Simulation summary

crystal & symmetry & case & theory & remark & result & experiment \\
\hline
NaCdP & F-43m & - & r2SCAN meta-GGA & - & B$_0$ 51 GPa & - \\
La5AlSe8 & I-4 & neutral La vacancy (site 1 of 2), 28-atom cell & GGA-PBEsol & - & mean radial shift ⟨Δr⟩ of the defect's first neighbours (negative if inward) 0.161 Å; displacement d$_{max}$ of the most displaced host atom 0.877 Å & - \\
SrCa$_3$Ge$_2$O$_8$ & Amm2 & - & HSE06 hybrid DFT & - & calculated energy gap 4.95 eV & - \\
TaWCo4 & P-3m1 & - & r2SCAN meta-GGA & doubtful: it includes the strain energy of another functional's geometry & formation energy per atom 0.06 eV/atom & - \\
Rb$_2$RhF$_6$ & P-3m1 & - & WC & - & density of electronic states g(E) within roughly 0.2 eV on either side of the Fermi level 0.830 states/eV per atom; spin polarisation in the vicinity of the Fermi level -98.13 %; maximum spin magnetic moment on a single atom 0.643 Bohr magnetons & - \\
Sn$_2$GeSi & Ama2 & Va$_{\mathrm{Ge}}^{0}$, 32-atom supercell & optPBE-vdW & - & density of electronic states g(E) within roughly 0.4 eV on either side of the Fermi level 0.190 states/eV per atom & - \\
Pb$_2$SeS & P4/mmm & Sb$_{\mathrm{Se}}$, +0.75% biaxial strain in the (001) plane, 1/8 doping & DFT-LDA & doubtful: it includes the strain energy of another functional's geometry & substitution energy 1.77 eV & - \\
In$_6$NP$_4$As & R3 & S$_{\mathrm{P}}$ (site 2 of 2), substitution level 1/8 & PET-MAD-S 1.6 (machine-learned potential) & - & substitution energy -0.57 eV & - \\
wolframite-type indium orthovanadate & - & - & HSE06 hybrid DFT & - & lattice constant a 4.730 Å; unit-cell parameter b 5.632 Å; length of lattice vector c 4.930 Å; volumetric mass density 5.814 g cm⁻³; average nearest-neighbor distance 1.822 Å; average distance d$_{avg}$ from In to the 6 nearest atoms 2.181 Å & InVO4 (phase not stated): density = 4.61 g/cm³ (crystalline phase) \\
PtAg$_3$ & Pm-3m & (311) surface plane, thickness t = 3.6 Å & HSE06 hybrid DFT & - & calculated energy gap 0.00 eV & - \\
La$_2$Y$_2$Sn$_2$O & I4/mmm & Sn$_{\mathrm{Y}}^{0}$, 35-atom supercell & r2SCAN meta-GGA & - & density of electronic states g(E) within roughly 0.4 eV on either side of the Fermi level 0.718 states/eV per atom & - \\
Fe$_4$CoAl & P4/mmm & - & r2SCAN meta-GGA & - & lattice constant a 2.944 Å; length of lattice vector c 8.230 Å & - \\
RhCo$_4$Pt$_3$ & C2/m & - & GGA-PBEsol & without LO-TO splitting & top zone-centre optical mode 273 cm-1 & - \\
MoReS$_4$ & Pm & 2D form, thickness of 2 layers & rev-vdW-DF2 & doubtful: the gap is so narrow that the bands may be inverted & average electron effective mass 1.13 m0 & - \\
Sc3Ir3Ge2Si & P31m & - & r2SCAN meta-GGA & - & density of electronic states g(E) within roughly 0.4 eV on either side of the Fermi level 0.298 states/eV per atom & - \\
B2 VRu & - & - & SCAN+rVV10 & - & density of electronic states g(E) within roughly 0.4 eV on either side of the Fermi level 1.454 states/eV per atom & - \\